Hf4NiAs in I422, (111) surface, no spin / r²SCAN / surface energy σ 2.03 J m⁻²
ordered HgTe$_{0.75}$Se$_{0.25}$(001) slab in P$\bar{4}$m2, tetragonal / r2SCAN+rVV10 / surface energy σ 0.24 J m⁻²
Co1 O4 Sr2(001) slab in I4/mmm, tetragonal / r²SCAN / surface energy σ 0.63 J m⁻²
ordered Mg$_{0.2}$Zn$_{0.8}$O(11$\bar{2}$0) slab in P3m1, trigonal / r²SCAN / surface energy σ 1.24 J m⁻²
ordered Ta$_{1.5}$Nb$_{1.5}$Sn(10$\bar{1}$1) slab in R32, rhombohedral / r²SCAN / surface energy σ 2.09 J m⁻²
Cu1 In2 P1 Se2(001) slab in I$\bar{4}$m2, tetragonal / r2SCAN+rVV10 (remark: may be polar) / surface energy σ 1.15 J m⁻²
C2 Hf3 O1(20$\bar{3}$) slab in C2/m, monoclinic / r²SCAN / surface energy σ 1.99 J m⁻²
As1 Tl1(401) slab in C2/m, monoclinic / r²SCAN / surface energy σ 0.18 J m⁻²
Ti$_3$AlC$_2$ MAX phase(10$\bar{1}$0) slab / r2SCAN+rVV10 / surface energy σ 2.40 J m⁻²
F1 Na3 Te1(211) slab in Pm$\bar{3}$m, cubic / r²SCAN / surface energy σ 0.48 J m⁻²
Cs1 Pr1 S2(0001) slab in P6$_3$/mmc, hexagonal / r2SCAN+rVV10 / surface energy σ 0.53 J m⁻²
Rh1 Zn6(111) slab in Cmmm, orthorhombic / r2SCAN+rVV10 / surface energy σ 1.31 J m⁻²
CaAl2O4 in P21/c, (100) surface / r²SCAN / surface energy σ 1.35 J m⁻²
O4 Rh2 Zn1(111) slab in Fd$\bar{3}$m, cubic / r²SCAN / surface energy σ 1.75 J m⁻²
Ge1 K1 S4 Y1(10$\bar{4}$) slab in P2$_1$, monoclinic / r²SCAN / surface energy σ 0.27 J m⁻²
Hg8 In1(001) slab in C2/m, monoclinic / r2SCAN+rVV10 / surface energy σ 0.47 J m⁻²
ordered Mg$_{0.2}$Cd$_{0.8}$O(110) slab in I$\bar{4}$, tetragonal / r²SCAN / surface energy σ 1.24 J m⁻²
Sr2ZnAl7 in P4mm, (111) surface / r²SCAN / surface energy σ 0.97 J m⁻²
Al2 In4 Sr3(20$\bar{1}$) slab in Cm, monoclinic / r²SCAN / surface energy σ 0.63 J m⁻²
Ni5 Pt4(101) slab in I4/mmm, tetragonal / r²SCAN / surface energy σ 2.10 J m⁻²
Al3 Fe1 Sc4(104) slab in P4/mmm, tetragonal / r²SCAN / surface energy σ 1.43 J m⁻²
NaSi2N3 in Cmc21, (010) surface / r²SCAN / surface energy σ 1.86 J m⁻²
Ag1 B1 Hg2 S4(120) slab in Pmn2$_1$, orthorhombic / r2SCAN+rVV10 / surface energy σ 0.37 J m⁻²
In2 Ni2 Sc1(11$\bar{2}$0) slab in P$\bar{3}$m1, trigonal, ISPIN = 1 / r2SCAN+rVV10 / surface energy σ 1.51 J m⁻²